Calculated properties

Crystal, Space group, Functional, Remark, Bulk over shear modulus, Longitudinal sound speed [km/s], Transverse sound speed [km/s], Mean sound speed [km/s], Debye temperature [K], Minimum lattice thermal conductivity [W/(m K)]
tetragonal Ga4Pt3MnLa2, #115, r²SCAN, "metallic, and in good metals electrons carry most of the heat", 3.74, 3.89, 1.73, 1.95, 215, 0.56
rhombohedral WTa3Ba2O12, #166, r2SCAN+U, -, 1.30, 5.41, 3.33, 3.68, 438, 1.1
Ca2Zr7O16, R-3, r²SCAN, -, 2.00, 7.68, 4.21, 4.69, 603, 1.7
cubic In2LaCa, #225, r²SCAN, "metallic, and in good metals electrons carry most of the heat", 2.01, 3.63, 1.99, 2.22, 213, 0.44